Simulation summary

S1 Se5 Sn6 (C2/m) by PET-OMat-S (machine-learned potential) → volume 27 Å³ per atom
C3 Hf2 Ta1 (Immm) by DFT (PBE) → energy of formation -0.9 eV per atom
cubic cesium silver bismuth chloride, -1.2% biaxial strain parallel to (111) by GLLB-SC → hole mass (harmonic mean over directions) 0.470 m_e
CuZnS2 (P-4m2), +1% biaxial strain in the (110) plane by SevenNet-l3i5 (machine-learned potential) → volume 19 Å³ per atom
Mg1 O2 Sn1 (Imma), Imm2 ordered phase by PET-MAD-S 1.6 (machine-learned potential) → energy relative to the Imma order -1.214 meV/atom
Cr1 Hf1 N3 W1 (P3m1) by PET-OMat-S (machine-learned potential) (remark: not the ground state) → bulk modulus 250 GPa
perovskite rubidium manganese fluoride by DFT (PBE) (remark: doubtful: it includes the strain energy of another functional's geometry) → energy of formation -2.6 eV per atom
Lu3GaO6 (R3), on the lattice of In3GaO6 by HSE06 hybrid DFT → theoretical smallest direct gap 5.913 eV